* gas-phase reaction of Ta(N(CH$_{3}$)$_{2}$)5 with atomic hydrogen to form Ta(CH$_{3}$NCH$_{2}$)(N(CH$_{3}$)$_{2}$)4 and H$_{2}$: ωB97X-D3(BJ) Hirshfeld charge of Ta in the first product 0.73 e, r(H-H) for the newly formed bond in product 2 0.76 Å, MBO of the newly formed H–H bond in the second product 1.00